r²SCAN shifted to the HSE06 gap gives cubic AlAuLiY (space group F-43m) a direct-transition absorption coefficient α(589 nm) of 56 per μm and a maximum theoretical PV efficiency for a 0.5-micrometer-thick absorber (direct absorption only) of 4.4 %.

r²SCAN shifted to the HSE06 gap predicts that Nd3Cu3Sb4 (space group I-43d) has a direct-transition absorption coefficient α(589 nm) of 62 per μm and a maximum theoretical PV efficiency for a 0.5-micrometer-thick absorber (direct absorption only) of 11.4 %.